r2SCAN meta-GGA run on kagome FeSn finished: formation energy per atom = 0.07 eV atom⁻¹
r2SCAN meta-GGA run on kesterite Cu2ZnSiTe4, temperature: 300 finished: κ_L along c at 300 K (r2SCAN-BTE) = 7.72 W/m·K